At the LAK on r2SCAN geometries level, an O atom (bonded to 1 In, 1 Ga and 1 Zn at 1.84 to 2.19 Å) in InGaZnO4 with an amorphous structure (quenched structure 2, no defects) (remark: such values missed their lab check; a learned potential made the glass) shows a quadrupole coupling C_Q of ¹⁷O of 4.45 MHz.